Task: estimate the r2SCAN+rVV10//rev-vdW-DF2 result for RuI on the Al-terminated (100) surface of RuAl (remark: the same calculation in rev-vdW-DF2 missed its lab check).
Answer: formation energy (against Ru(s), HI(g) and H2(g)) -0.62 eV

Q: What does PBEsol on r2SCAN geometries give for a missing Ta atom in amorphous Ta36Si14N50 (avg. over sites) (remark: not checked against measurements; a learned potential made the glass; only 1 site gave a value; sites were chosen for an easy hop of the host's atom)?
A: The formation energy (against bulk Ta) is 2.56 eV.